Calculated properties

r2SCAN+rVV10//rev-vdW-DF2 gives the reaction (Cp)* → CHCHCHCHCH* on Ni/Si-terminated NiSi(111) (remark: the same calculation in rev-vdW-DF2 missed its lab check) an activation barrier relative to the adsorbed reactant of 1.63 eV.

r2SCAN+rVV10//rev-vdW-DF2 predicts that the reaction Ru(EtCp)2* → Ru(cyclo[C(CHCH3)CHCHCHCH])(EtCp)* + H* on Ru(0001) precovered with 7.5 NH per nm² (1.59 nm² surface supercell) (remark: the same calculation in rev-vdW-DF2 missed its lab check on clean surfaces' barriers) has an activation barrier relative to the adsorbed reactant of 0.98 eV.

RPBE//rev-vdW-DF2 gives the reaction CH3CH2CH2CH3* → CH3CH2CH2CH2* + H* on Ni(111) (remark: the reactant is unbound in this method, so this means little) an activation barrier relative to the adsorbed reactant of 1.04 eV.

rev-vdW-DF2 gives the reaction Rh(CH2CHCHCH2)(Cp)* → Rh(CH2CHCCH2)(Cp)* + H* on Rh(111) (remark: this method missed its lab check) an activation barrier relative to the adsorbed reactant of 0.65 eV and an apparent activation barrier, referenced to the gas-phase reactant of -2.18 eV.